When Eu2Ag2Ge3 (#63) is calculated with PBE+U, the max. atomic spin moment m_s is 6.730 Bohr magnetons. When W3MoCrN5 (#156) (-0.5% strain applied along the [0001] axis) is calculated with DFT-PBEsol (remark: doubtful), the max. atomic spin moment m_s is 0.600 Bohr magnetons.